Relaxed structures from a DFT study of these cases:
- an O vacancy with added H near the interface of Al2O3 on GaN(0001)
- an O vacancy near the interface of Al2O3 on GaN(0001)

They can include metastable forms and reference structures, such as a clean host or a free molecule. Learned potentials proposed many of the starting structures, and made any amorphous part.

A periodic cell (Al52Ga75H4N75O78, charge +2), relaxed in r2SCAN:
284
Lattice="11.4785 0 0 -0.4415 11.47 0 -0.3313 -0.3754 23.6772" pbc="T T T"
N 7.835 5.486 0.043
N 0.784 10.075 0.029
N 8.724 2.443 0.119
N 2.515 4.001 0.101
N 10.936 4.778 0.112
N 6.523 0.164 0.236
N 0.321 1.679 0.195
N 4.726 6.253 0.17
N 6.938 8.539 0.161
N 3.882 9.353 0.182
N 1.666 7.056 0.261
N 10.018 7.83 0.313
N 9.142 10.875 0.307
Ga 5.143 1.476 0.676
Ga 2.139 2.19 0.715
Ga 7.34 3.726 0.681
Ga 2.528 10.617 0.747
Ga 10.462 3.006 0.766
Ga 4.298 4.462 0.766
Ga 1.2 5.239 0.804
Ga 9.561 5.992 0.802
Ga 6.531 6.739 0.781
Ga 3.46 7.566 0.824
Ga 0.324 8.351 0.837
Ga 5.645 9.82 0.825
Ga 10.959 11.328 0.799
Ga 8.284 0.721 0.86
Ga 8.658 9.072 0.903
N 5.17 1.444 2.668
N 2.098 2.203 2.684
N 10.489 2.972 2.723
N 7.38 3.728 2.68
N 4.294 4.49 2.726
N 1.212 5.264 2.75
N 6.512 6.785 2.741
N 2.526 10.622 2.714
N 10.943 11.373 2.745
N 8.273 0.691 2.786
N 9.596 6.013 2.756
N 3.422 7.562 2.763
N 0.339 8.331 2.774
N 8.704 9.088 2.823
N 5.63 9.854 2.765
Ga 3.417 0.936 3.342
Ga 5.626 3.216 3.336
Ga 6.491 0.184 3.363
Ga 0.339 1.698 3.357
Ga 8.714 2.486 3.365
Ga 2.532 3.979 3.362
Ga 10.927 4.749 3.385
Ga 7.825 5.5 3.359
Ga 4.746 6.274 3.364
Ga 1.656 7.045 3.393
Ga 10.044 7.802 3.389
Ga 6.936 8.568 3.407
Ga 3.853 9.357 3.372
Ga 0.782 10.111 3.404
Ga 9.167 10.883 3.394
N 6.502 0.186 5.32
N 3.411 0.942 5.311
N 0.337 1.698 5.324
N 8.728 2.477 5.328
N 5.63 3.232 5.304
N 2.527 3.991 5.331
N 10.931 4.755 5.347
N 7.835 5.525 5.318
N 4.743 6.296 5.326
N 1.649 7.047 5.349
N 10.051 7.814 5.347
N 3.851 9.36 5.331
N 9.173 10.885 5.347
N 6.951 8.593 5.355
N 0.772 10.108 5.354
Ga 8.277 0.686 5.941
Ga 5.175 1.454 5.938
Ga 7.396 3.746 5.941
Ga 4.301 4.506 5.927
Ga 6.516 6.802 5.946
Ga 3.414 7.573 5.95
Ga 11.378 -0.08 5.981
Ga 2.093 2.208 5.967
Ga 10.497 2.97 5.967
Ga 1.212 5.269 5.983
Ga 9.599 6.032 5.957
Ga 0.332 8.324 5.988
Ga 8.732 9.097 5.966
Ga 5.62 9.874 5.951
Ga 2.531 10.634 5.968
N -0.087 -0.085 7.948
N 8.283 0.679 7.901
N 5.168 1.467 7.899
N 2.092 2.215 7.949
N 10.51 2.965 7.94
N 7.407 3.756 7.903
N 4.301 4.525 7.89
N 9.598 6.038 7.916
N 6.527 6.828 7.903
N 3.407 7.585 7.913
N 8.751 9.103 7.928
N 5.618 9.892 7.911
N 2.521 10.641 7.932
N 1.206 5.276 7.971
N 0.339 8.321 7.957
Ga 6.509 0.215 8.523
Ga 8.726 2.459 8.509
Ga 5.633 3.251 8.485
Ga 2.553 4 8.536
Ga 7.837 5.548 8.538
Ga 4.754 6.321 8.477
Ga 6.966 8.631 8.504
Ga 3.85 9.373 8.526
Ga 3.419 0.941 8.558
Ga 0.338 1.679 8.598
Ga 10.893 4.766 8.562
Ga 1.664 7.065 8.589
Ga 10.052 7.804 8.578
Ga 0.774 10.096 8.602
Ga 9.179 10.894 8.559
N 5.643 3.279 10.44
N 4.764 6.349 10.418
N 6.488 0.274 10.484
N 3.412 0.942 10.548
N 8.728 2.459 10.454
N 2.585 4.004 10.535
N 10.858 4.764 10.547
N 7.811 5.566 10.517
N 10.054 7.783 10.545
N 6.968 8.69 10.455
N 3.843 9.391 10.484
N 9.199 10.914 10.517
N 0.345 1.653 10.621
N 1.691 7.039 10.614
N 0.786 10.046 10.581
Ga 7.423 3.749 11.012
Ga 4.377 4.581 11.022
Ga 1.186 5.229 11.047
Ga 6.502 6.892 11.04
Ga 5.616 9.961 11.026
Ga 5.165 1.537 11.095
Ga 2.115 2.223 11.123
Ga 10.456 2.943 11.081
Ga 3.485 7.614 11.096
Ga 8.757 9.139 11.075
Ga 8.275 0.69 11.171
Ga 2.525 10.62 11.179
Ga -0.095 -0.179 11.276
Ga 9.533 6.05 11.261
Ga 0.321 8.267 11.253
H 8.253 0.647 12.709
O 6.541 7.383 12.842
O 4.857 2.06 12.94
O 7.435 3.468 12.872
O 4.837 4.832 12.889
O 0.943 4.979 12.898
O 3.966 7.587 12.934
O 8.994 9.023 12.926
O 5.315 10.099 12.865
O 10.438 2.918 13.022
O 1.991 2.401 13.073
O 9.034 6.172 13.148
O -0.33 10.759 13.103
O 2.537 10.824 13.081
O 0.195 7.911 13.151
Al 8.109 7.689 13.635
Al 0.598 3.382 13.661
Al 5.765 3.483 13.703
Al 5.355 8.525 13.712
Al 8.844 2.992 13.916
Al 4.057 6.087 13.85
Al 0.858 6.438 13.933
Al 4.107 10.873 14.011
Al 3.443 2.16 14.063
Al 10.51 9.229 14.068
Al 1.093 11.126 14.259
O 2.467 6.189 14.645
O 8.69 1.381 14.774
Al 9.374 5.919 14.929
O 6.842 8.458 14.923
O 5.623 0.492 14.959
O 4.251 3.484 14.975
O 4.366 9.408 15.045
O 3.231 0.706 15.108
O 0.493 0.839 15.137
O -0.272 5.861 15.1
O 9.413 7.788 15.121
O 6.836 3.126 15.167
O 9.37 4.087 15.221
O 0.638 9.669 15.219
Al 10.205 0.51 15.316
O 9.341 10.296 15.276
O 0.696 3.379 15.407
O 4.838 6.523 15.4
Al 7.037 1.362 15.453
O 7.552 5.833 15.624
Al 8.029 9.364 15.986
Al 10.97 4.493 16.233
Al 6.461 7.129 16.211
Al 3.12 6.617 16.265
Al 7.457 4.233 16.441
Al 4.559 0.918 16.499
Al 5.099 9.671 16.616
Al 0.578 1.963 16.655
Al 4.342 3.961 16.709
O 6.8 10.465 16.721
O 10.331 1.373 16.818
O 2.129 7.833 16.915
Al 0.973 9.113 16.865
O 6.348 1.457 17.087
O 9.834 5.76 17.075
Al 9.598 7.488 17.241
O 7.918 8.018 17.163
O 3.89 2.362 17.312
O 3.2 5.188 17.328
O 5.318 8.048 17.35
O 5.92 4.527 17.404
O 10.758 8.798 17.442
O 4.141 10.877 17.476
O -0.182 3.47 17.648
O 8.529 3.748 17.789
Al 7.13 0.261 18.05
O 1.518 1.369 18.055
Al 9.614 2.389 18.054
O 1.566 9.884 18.411
O 8.535 1.044 18.636
Al 9.093 5.277 18.787
Al 3.311 2.326 19.002
O 9.688 7.161 19.092
Al 5.02 7.693 19.083
Al 10.289 9.304 19.132
Al 1.532 -0.024 19.183
O 2.097 3.655 19.299
Al 5.852 4.652 19.285
Al 2.856 5.311 19.313
O 8.672 10.051 19.341
O 5.901 10.815 19.334
O -0.637 11.007 19.268
O 4.582 6.015 19.362
O 1.579 6.591 19.404
O 3.719 8.836 19.412
Al 4.078 10.663 19.418
Al 0.271 3.424 19.465
O 3.372 0.601 19.588
O 10.526 2.121 19.581
O 10.659 4.895 19.648
Al 1.922 8.421 19.552
Al 9.838 0.433 19.701
O 4.795 3.253 19.679
O 7.529 5.172 19.709
Al -0.206 6.643 19.906
O 6.463 8.085 19.938
Al 7.104 9.668 19.908
O 0.115 8.5 20.059
O 1.561 -0.296 21.12
O 6.718 2.086 21.334
O 0.54 3.568 21.347
O 3.011 5.122 21.275
O 3.943 10.619 21.341
O 9.262 0.582 21.409
O 2.026 8.611 21.42
O 3.382 2.275 21.545
O 5.773 4.781 21.485
Al 5.221 2.919 21.575
O 8.935 3.839 21.601
O 10.802 6.343 21.633
Al 3.126 0.448 21.703
Al 7.584 5.112 21.681
O 8.005 6.901 21.73
O 4.8 7.623 21.731
O 10.018 9.251 21.733
O 7.237 9.72 21.663
Al 0.48 9.564 21.754
Al 8.327 2.115 21.913
Al 2.228 3.635 21.902
Al 10.594 4.512 21.887
Al 6.606 8.04 21.907
Al 4.43 5.885 21.989
Al 3.629 8.983 22.003
Al 9.603 7.525 22.169
Al 8.751 10.449 22.176
H 6.228 -0.239 22.892
H -0.02 1.289 22.851
H 1.325 6.709 22.919
N 5.243 2.86 23.646
N 3.07 0.507 23.662

A periodic cell (Al52Ga75H4N75O78, charge -2), relaxed in r2SCAN:
284
Lattice="11.4785 0 0 -0.4415 11.47 0 -0.3313 -0.3754 23.6772" pbc="T T T"
N 2.518 3.985 0.046
N 7.851 5.481 0.024
N 0.783 10.069 0.019
N 8.73 2.443 0.103
N 10.944 4.769 0.117
N 6.949 8.542 0.144
N 6.528 0.156 0.22
N 0.325 1.673 0.176
N 4.741 6.247 0.162
N 1.674 7.044 0.242
N 3.894 9.347 0.183
N 10.028 7.824 0.293
N 9.144 10.881 0.267
Ga 5.145 1.466 0.664
Ga 2.149 2.176 0.689
Ga 7.341 3.723 0.675
Ga 4.3 4.447 0.741
Ga 2.532 10.61 0.743
Ga 10.466 2.992 0.772
Ga 1.22 5.221 0.794
Ga 9.565 5.989 0.805
Ga 6.547 6.735 0.775
Ga 3.47 7.554 0.821
Ga 0.332 8.34 0.833
Ga 5.656 9.815 0.83
Ga 10.957 11.323 0.794
Ga 8.287 0.718 0.851
Ga 8.669 9.078 0.889
N 5.172 1.428 2.651
N 2.101 2.186 2.659
N 10.488 2.957 2.717
N 7.382 3.715 2.667
N 4.296 4.473 2.701
N 1.217 5.247 2.733
N 9.598 6.001 2.749
N 6.52 6.773 2.729
N 2.528 10.607 2.702
N 10.94 11.359 2.733
N 8.274 0.678 2.774
N 3.427 7.547 2.753
N 0.341 8.315 2.763
N 8.709 9.08 2.807
N 5.636 9.841 2.761
Ga 3.42 0.922 3.342
Ga 5.627 3.199 3.335
Ga 6.494 0.172 3.373
Ga 0.343 1.682 3.359
Ga 8.712 2.471 3.376
Ga 2.538 3.959 3.36
Ga 10.931 4.734 3.388
Ga 7.828 5.482 3.368
Ga 4.752 6.255 3.362
Ga 1.661 7.027 3.395
Ga 10.045 7.789 3.396
Ga 6.943 8.554 3.414
Ga 3.857 9.342 3.378
Ga 0.783 10.097 3.404
Ga 9.166 10.872 3.406
N 6.506 0.164 5.323
N 3.415 0.917 5.304
N 0.335 1.675 5.318
N 8.725 2.452 5.333
N 5.633 3.205 5.297
N 2.531 3.965 5.319
N 10.93 4.732 5.341
N 7.836 5.497 5.321
N 4.749 6.27 5.316
N 1.652 7.025 5.342
N 10.048 7.79 5.346
N 3.857 9.338 5.329
N 0.771 10.087 5.347
N 6.953 8.57 5.356
N 9.169 10.864 5.353
Ga 4.305 4.48 5.934
Ga 8.274 0.665 5.978
Ga 5.175 1.429 5.957
Ga 2.093 2.183 5.977
Ga 10.494 2.946 5.984
Ga 7.393 3.72 5.968
Ga 1.213 5.242 5.99
Ga 9.599 6.005 5.977
Ga 6.519 6.778 5.963
Ga 3.42 7.547 5.958
Ga 0.332 8.302 5.995
Ga 8.732 9.075 5.987
Ga 5.622 9.854 5.974
Ga 2.532 10.61 5.979
Ga 10.935 11.368 5.996
N 8.273 0.653 7.938
N 5.163 1.433 7.909
N 2.084 2.18 7.944
N 10.499 2.938 7.949
N 7.397 3.723 7.927
N 4.306 4.493 7.884
N 9.593 6.003 7.932
N 6.53 6.8 7.911
N 3.413 7.556 7.911
N 8.748 9.074 7.942
N 5.618 9.87 7.927
N 2.518 10.607 7.931
N -0.093 -0.116 7.953
N 1.202 5.244 7.964
N 0.332 8.294 7.953
Ga 5.619 3.212 8.526
Ga 2.557 3.965 8.54
Ga 4.756 6.285 8.497
Ga 6.962 8.603 8.536
Ga 6.494 0.19 8.587
Ga 3.413 0.907 8.584
Ga 0.328 1.651 8.622
Ga 8.724 2.434 8.56
Ga 10.895 4.731 8.592
Ga 7.831 5.513 8.578
Ga 1.664 7.036 8.586
Ga 10.05 7.77 8.598
Ga 3.85 9.344 8.551
Ga 0.773 10.066 8.619
Ga 9.178 10.863 8.593
N 4.773 6.309 10.423
N 3.392 0.894 10.549
N 8.729 2.432 10.509
N 5.616 3.227 10.47
N 2.594 3.96 10.507
N 6.97 8.656 10.476
N 3.841 9.356 10.496
N 9.201 10.871 10.545
N 6.459 0.247 10.552
N 0.318 1.611 10.62
N 10.866 4.728 10.58
N 7.804 5.518 10.553
N 1.688 7.009 10.582
N 10.052 7.736 10.559
N 0.784 10.001 10.59
Ga 1.215 5.194 11.017
Ga 2.098 2.185 11.137
Ga 7.384 3.701 11.065
Ga 4.365 4.549 11.072
Ga 6.498 6.857 11.092
Ga 3.478 7.57 11.1
Ga 8.76 9.094 11.104
Ga 5.609 9.913 11.092
Ga 8.266 0.649 11.206
Ga 5.101 1.513 11.215
Ga 10.468 2.913 11.155
Ga 2.52 10.582 11.218
Ga 9.528 6.005 11.304
Ga 0.325 8.218 11.26
Ga -0.523 11.254 11.31
H 8.295 0.577 12.74
O 7.314 3.34 12.898
O 4.822 4.802 12.909
O 1.127 4.992 12.868
O 6.575 7.371 12.866
O 3.89 7.497 12.906
O 9.059 8.961 12.943
O 5.302 9.991 12.913
O 4.648 2.029 13.025
O 1.855 2.368 12.976
O 10.432 2.996 13.123
O -0.255 10.695 13.122
O 2.537 10.784 13.104
O 9.04 6.134 13.187
O 0.211 7.836 13.171
Al 8.132 7.667 13.685
Al 5.627 3.357 13.771
Al 0.612 3.49 13.751
Al 5.282 8.383 13.825
Al 8.756 2.934 13.909
Al 4.048 6.049 13.923
Al 0.887 6.382 13.931
Al 4.119 10.864 14.004
Al 10.555 9.199 14.074
Al 3.035 2.327 14.334
Al 1.132 11.089 14.33
O 8.673 1.361 14.768
O 2.461 6.225 14.775
O -0.224 5.368 14.929
O 6.949 8.633 14.867
O 5.57 0.461 14.996
O 4.15 3.643 14.989
Al 9.409 5.769 14.959
O 4.221 9.388 15.016
O 5.084 6.835 15.096
O 9.593 7.668 15.14
O 0.471 0.748 15.225
O 3.126 0.688 15.168
O 8.963 4.077 15.187
O 0.702 9.548 15.243
O 9.445 10.292 15.221
O 6.663 2.99 15.252
O 1.491 3.091 15.267
Al 10.187 0.551 15.377
Al 7.036 1.188 15.59
O 7.557 5.994 15.785
Al 7.957 9.674 15.921
Al 6.481 7.36 16.163
Al 7.443 4.257 16.3
Al 4.508 0.812 16.501
Al 2.648 6.742 16.482
Al 0.721 2.072 16.594
O 7.278 11.128 16.553
Al 4.282 3.982 16.721
Al 0.024 5.315 16.697
Al 3.912 9.05 16.694
O 10.38 1.655 16.757
O 0.878 6.921 16.831
Al 0.849 8.857 16.859
O 9.842 5.898 17.016
Al 9.513 7.651 17.05
O 7.906 8.351 17.122
O 6.135 1.426 17.215
O 3.808 2.363 17.273
O 5.881 4.511 17.375
O 3.155 5.259 17.392
O 5.322 8.063 17.378
O 10.644 8.935 17.449
O 0.262 3.758 17.476
O 3.958 10.71 17.453
O 8.513 3.87 17.764
Al 9.502 2.47 18.003
Al 7.139 0.352 18.072
O 1.517 1.389 18.091
O 1.528 9.719 18.372
O 8.505 1.18 18.72
Al 9.06 5.382 18.715
Al 3.317 2.294 18.974
Al 1.55 -0.077 19.113
O 9.639 7.239 19.066
Al 5.061 7.659 19.072
Al 10.238 9.314 19.143
Al 5.88 4.619 19.203
O 5.906 10.785 19.247
Al 0.338 3.509 19.339
Al 4.097 10.622 19.34
O -0.625 11.028 19.261
O 10.574 2.239 19.414
O 2.174 3.657 19.381
O 10.697 4.977 19.448
Al 2.909 5.32 19.356
O 4.63 5.991 19.408
O 1.618 6.611 19.45
O 3.717 8.784 19.404
O 8.67 10.155 19.38
O 3.385 0.553 19.553
Al 1.92 8.411 19.65
Al 9.885 0.527 19.663
O 4.829 3.228 19.669
O 7.523 5.203 19.703
Al -0.24 6.675 19.864
O 6.487 8.087 19.941
Al 7.107 9.675 19.865
O 0.099 8.502 20.078
O 1.146 11.131 21.08
O 6.738 2.061 21.323
O 0.523 3.625 21.278
O 3.033 5.135 21.29
O 3.969 10.589 21.302
O 9.342 0.644 21.39
O 3.39 2.248 21.51
O 5.794 4.754 21.512
O 2.031 8.606 21.464
Al 5.24 2.909 21.552
O 8.955 3.846 21.564
O 10.761 6.311 21.579
O 7.229 9.757 21.632
Al 3.148 0.422 21.66
Al 7.589 5.122 21.657
O 8.002 6.913 21.722
O 4.815 7.623 21.726
O 10.006 9.255 21.717
Al 2.228 3.624 21.83
Al 0.471 9.568 21.764
Al 8.343 2.128 21.904
Al 10.599 4.501 21.922
Al 6.616 8.063 21.895
Al 4.467 5.876 21.986
Al 3.651 8.98 22.014
Al 8.756 10.483 22.128
Al 9.601 7.523 22.154
H -0.034 1.278 22.831
H 6.236 -0.253 22.877
H 1.345 6.697 22.899
N 3.079 0.486 23.624
N 5.249 2.846 23.621

A periodic cell (Al52Ga75H5N75O78, charge +3), relaxed in r2SCAN:
285
Lattice="11.4785 0 0 -0.4415 11.47 0 -0.3313 -0.3754 23.6772" pbc="T T T"
N 7.834 5.485 0.041
N 0.776 10.077 0.045
N 8.724 2.442 0.119
N 2.515 3.999 0.099
N 10.937 4.774 0.124
N 6.521 0.163 0.24
N 0.319 1.678 0.198
N 4.723 6.254 0.171
N 6.934 8.537 0.165
N 3.885 9.355 0.215
N 1.664 7.055 0.269
N 10.016 7.827 0.316
N 9.137 10.873 0.313
Ga 5.143 1.475 0.68
Ga 2.137 2.187 0.718
Ga 7.34 3.724 0.685
Ga 10.46 3.001 0.778
Ga 4.297 4.461 0.771
Ga 1.201 5.237 0.815
Ga 9.559 5.99 0.812
Ga 6.53 6.737 0.789
Ga 3.457 7.561 0.842
Ga 5.652 9.822 0.847
Ga 2.524 10.62 0.766
Ga 10.95 11.331 0.814
Ga 8.282 0.723 0.868
Ga 0.32 8.346 0.85
Ga 8.656 9.07 0.912
N 5.168 1.444 2.667
N 2.097 2.202 2.683
N 10.487 2.971 2.728
N 7.378 3.727 2.678
N 4.293 4.489 2.725
N 6.51 6.783 2.743
N 2.523 10.623 2.722
N 8.271 0.691 2.791
N 1.211 5.262 2.755
N 9.594 6.011 2.76
N 3.42 7.559 2.773
N 0.337 8.329 2.781
N 8.702 9.087 2.827
N 5.631 9.854 2.777
N 10.94 11.373 2.752
Ga 3.416 0.938 3.348
Ga 5.625 3.215 3.339
Ga 6.49 0.186 3.371
Ga 0.338 1.698 3.364
Ga 8.712 2.486 3.371
Ga 2.532 3.977 3.367
Ga 10.925 4.748 3.391
Ga 7.823 5.497 3.365
Ga 4.745 6.271 3.372
Ga 1.654 7.042 3.402
Ga 10.041 7.8 3.397
Ga 6.937 8.566 3.416
Ga 3.852 9.356 3.38
Ga 0.778 10.11 3.411
Ga 9.164 10.882 3.401
N 6.501 0.187 5.323
N 3.41 0.942 5.313
N 0.336 1.698 5.327
N 8.727 2.477 5.331
N 5.629 3.231 5.304
N 2.527 3.989 5.333
N 10.93 4.755 5.35
N 7.834 5.523 5.32
N 4.742 6.294 5.33
N 3.85 9.36 5.336
N 1.648 7.046 5.354
N 10.049 7.812 5.351
N 6.95 8.591 5.361
N 0.77 10.107 5.359
N 9.171 10.884 5.351
Ga 8.276 0.686 5.944
Ga 5.173 1.455 5.94
Ga 7.394 3.745 5.944
Ga 4.3 4.504 5.929
Ga 6.516 6.8 5.949
Ga 11.376 -0.08 5.982
Ga 2.092 2.208 5.969
Ga 10.495 2.969 5.969
Ga 1.21 5.267 5.985
Ga 9.598 6.03 5.96
Ga 3.413 7.571 5.952
Ga 0.33 8.323 5.99
Ga 8.731 9.096 5.969
Ga 5.619 9.874 5.952
Ga 2.529 10.634 5.969
N -0.088 -0.086 7.948
N 8.283 0.68 7.902
N 5.167 1.467 7.9
N 10.509 2.965 7.944
N 7.405 3.755 7.905
N 4.3 4.522 7.893
N 9.598 6.036 7.92
N 6.526 6.826 7.905
N 3.405 7.584 7.915
N 8.75 9.103 7.931
N 5.618 9.893 7.911
N 2.519 10.642 7.931
N 2.091 2.214 7.95
N 1.205 5.274 7.973
N 0.337 8.32 7.959
Ga 6.509 0.216 8.519
Ga 8.724 2.459 8.51
Ga 5.633 3.248 8.485
Ga 2.551 3.999 8.534
Ga 7.836 5.545 8.537
Ga 4.753 6.318 8.472
Ga 6.964 8.629 8.499
Ga 3.85 9.374 8.518
Ga 3.42 0.941 8.555
Ga 0.337 1.679 8.593
Ga 10.893 4.765 8.562
Ga 1.662 7.063 8.584
Ga 10.051 7.803 8.574
Ga 0.773 10.096 8.596
Ga 9.177 10.895 8.555
N 5.644 3.275 10.443
N 4.763 6.345 10.415
N 6.489 0.274 10.482
N 3.414 0.942 10.549
N 8.727 2.46 10.457
N 2.58 4.003 10.535
N 7.811 5.564 10.519
N 10.052 7.783 10.545
N 6.966 8.688 10.453
N 3.843 9.394 10.477
N 9.197 10.914 10.515
N 0.345 1.653 10.619
N 10.859 4.764 10.552
N 1.687 7.038 10.616
N 0.785 10.047 10.577
Ga 7.422 3.749 11.013
Ga 4.373 4.576 11.006
Ga 1.186 5.228 11.047
Ga 6.5 6.89 11.028
Ga 5.616 9.963 11.011
Ga 5.167 1.534 11.094
Ga 2.114 2.221 11.116
Ga 10.456 2.941 11.075
Ga 3.482 7.617 11.073
Ga 8.753 9.14 11.061
Ga 8.274 0.69 11.17
Ga 0.319 8.27 11.241
Ga 2.525 10.62 11.168
Ga -0.095 -0.176 11.261
Ga 9.534 6.048 11.252
H 8.252 0.647 12.708
O 6.538 7.372 12.84
O 7.436 3.478 12.88
O 4.819 4.816 12.883
O 0.952 4.982 12.912
O 3.964 7.594 12.915
O 8.984 9.026 12.92
O 5.32 10.101 12.855
O 4.867 2.045 12.954
O 10.444 2.914 13.02
O 1.993 2.394 13.071
O -0.326 10.76 13.095
O 2.538 10.823 13.077
O 9.046 6.178 13.155
O 0.181 7.921 13.153
Al 8.106 7.683 13.618
Al 0.602 3.373 13.656
Al 5.765 3.481 13.701
Al 5.358 8.525 13.687
Al 4.05 6.091 13.806
Al 8.852 2.997 13.909
Al 0.839 6.445 13.924
Al 10.497 9.243 14.03
Al 4.11 10.868 13.997
Al 3.444 2.157 14.061
Al 1.098 11.139 14.239
O 2.461 6.257 14.654
O 8.685 1.387 14.771
Al 9.371 5.924 14.934
O 6.835 8.461 14.922
O 5.628 0.458 14.976
O 4.239 3.482 14.984
O 4.37 9.393 15.03
O 3.231 0.705 15.11
O 0.494 0.84 15.125
O -0.263 5.9 15.139
O 9.387 7.8 15.135
O 6.822 3.122 15.176
O 9.388 4.095 15.211
O 0.654 9.673 15.217
Al 10.202 0.518 15.296
O 9.367 10.297 15.261
O 0.698 3.384 15.403
O 4.865 6.503 15.357
Al 7.033 1.358 15.451
O 7.555 5.822 15.637
Al 8.066 9.342 15.961
Al 10.967 4.49 16.229
Al 3.232 6.589 16.211
Al 6.474 7.129 16.201
Al 4.549 0.902 16.503
Al 7.439 4.223 16.451
Al 0.576 1.957 16.646
Al 5.174 9.697 16.56
Al 4.335 3.938 16.717
O 6.848 10.468 16.71
O 10.328 1.366 16.806
O 2.34 8.013 16.844
Al 0.885 9.213 16.873
O 6.341 1.439 17.09
O 9.825 5.758 17.099
O 7.899 8.017 17.169
O 3.883 2.347 17.332
O 3.201 5.214 17.305
Al 9.572 7.477 17.261
O 5.284 8.042 17.32
O 5.907 4.52 17.413
O 4.139 10.833 17.45
H 2.929 8.501 17.453
O 10.753 8.776 17.459
O -0.185 3.462 17.642
O 8.525 3.731 17.784
Al 7.151 0.257 18.047
O 1.496 1.332 18.039
Al 9.623 2.377 18.049
O 1.555 9.847 18.414
O 8.544 1.044 18.643
Al 9.085 5.246 18.784
Al 3.335 2.326 19.037
O 9.688 7.203 19.111
Al 5.029 7.683 19.079
Al 1.517 -0.03 19.19
Al 10.251 9.258 19.187
O 2.101 3.659 19.276
Al 5.855 4.65 19.299
Al 2.855 5.314 19.33
O 3.676 8.805 19.332
O 8.653 10.05 19.34
O 5.892 10.81 19.315
O -0.643 10.966 19.276
O 4.578 6.012 19.35
O 1.581 6.624 19.356
Al 4.078 10.652 19.399
Al 0.272 3.424 19.459
O 3.368 0.581 19.569
O 10.543 2.108 19.576
O 10.666 4.906 19.619
Al 9.844 0.423 19.703
O 4.804 3.251 19.689
O 7.531 5.173 19.705
Al 1.895 8.428 19.675
Al -0.218 6.635 19.91
O 6.457 8.091 19.933
Al 7.091 9.676 19.918
O 0.116 8.493 20.105
O 1.564 -0.313 21.115
O 6.724 2.088 21.33
O 0.541 3.583 21.336
O 3.002 5.13 21.265
O 3.935 10.589 21.315
O 9.264 0.579 21.409
O 3.368 2.267 21.515
O 5.771 4.789 21.477
O 2.032 8.611 21.477
Al 5.229 2.918 21.589
O 8.941 3.841 21.596
O 10.794 6.333 21.632
Al 3.127 0.437 21.704
Al 7.586 5.114 21.694
O 7.998 6.905 21.726
O 4.789 7.63 21.719
O 10 9.251 21.728
O 7.22 9.726 21.669
Al 0.461 9.575 21.795
Al 8.331 2.114 21.916
Al 2.224 3.634 21.906
Al 10.595 4.505 21.914
Al 6.601 8.042 21.92
Al 4.425 5.888 21.996
Al 3.638 8.987 22.058
Al 9.597 7.519 22.177
Al 8.736 10.453 22.186
H 6.234 -0.244 22.896
H -0.03 1.285 22.854
H 1.325 6.708 22.927
N 5.239 2.86 23.639
N 3.071 0.502 23.655
